Within DFT-PBE, Mg₃MnNi₂ (space group Fd3̄m, No. 227) is found to have a largest spin moment on one atom of 3.060 μB.

Al₂Sr (space group Fd3̄m, No. 227) (on the lattice of BaAl2) was studied in WC, where its density of states within about 0.2 eV of the Fermi level equals 0.541 states/eV per atom.

C₃Si₂Ta (space group P3m1, No. 156) was studied in MS2, where its calculated band gap equals 0.0 eV.

CuNi₃Sn₂ (space group P6̄m2, No. 187) was studied in MACE-MPA-0 (machine-learned potential), where its energy of formation equals -0.1 eV/atom.

Experiment gives SrRuO3 (perovskite, Pnma) an ordered moment of 1.4 μB (for Ru, neutron diffraction). cubic SrRuO3 (space group Pm-3m) was studied in TPSS, where its density of states within about 0.2 eV of the Fermi level equals 0.327 states/eV per atom, its spin polarisation near the Fermi level equals -31.65 % and its largest spin moment on one atom equals 1.380 μB.

Measurements on MoS2 (molybdenite, C7, P63/mmc) find a formation enthalpy of -276.1 kJ/mol (298.15 K). 3R-MoS₂ was studied in DFT-r2SCAN (remark: doubtful: it includes the strain energy of another functional's geometry), where its energy of formation equals -1.0 eV/atom.

matlockite-type CaClF was studied in r²SCAN+D3(BJ), where its static permittivity equals 9.

Within DFT-PBEsol, orthorhombic KNbO₃ (-1.5% biaxial strain in the (100) plane) is found to have a longest distance from O to its first shell of neighbours of 1.999 Å and a strain normal to the (100) plane of 0.730 %.

Within SevenNet-0 (machine-learned potential), Hf₂Mo₂Se₅Te₃ (space group P3m1, No. 156) (remark: doubtful: it includes the strain energy of another functional's geometry) is found to have an energy of formation of -0.7 eV/atom.

Within DFT-r2SCAN, CoGe₂LiO₆ (space group C2/c, No. 15) is found to have a net moment of 0.0 μB/atom.

Na₄O₅Te (space group P1̄, No. 2) was studied in DFT-PBE (remark: doubtful: it includes the strain energy of another functional's geometry), where its energy of formation equals -1.4 eV/atom.

Within DFT-PBEsol, AsBaPPd₂ (space group P4mm, No. 99) (+4.5% shear strain between [001] and [100]) is found to have a density of states within about 0.2 eV of the Fermi level of 0.392 states/eV per atom, an energy relative to the unstrained cell of 3.758 meV/atom and a shear stress of 1.342 GPa.